HSE06 predicts that interstitial H near the interface of amorphous Al2O3 on ZnO(11-20) (1.8 Å into the amorphous Al2O3 from interface 1, bonded to 1 O at charge +1, bonded to 1 Al at charge -1) (remark: one site in one model; not converged with the cell's size; this method missed its lab check) has a spacing of the (q/q−1) and (q+1/q) charge transition levels, U_eff = ε(q/q−1) − ε(q+1/q), at q = 0 of -3.86 eV.

r2SCAN+rVV10 with HSE06 band edges predicts that Li_Sb in antimonselite (Sb2Se3) (on the 4c site with 6 Se neighbours at a mean 2.95 Å) has a ZPL (h⁺ capture at q = -1) of 0.71 eV.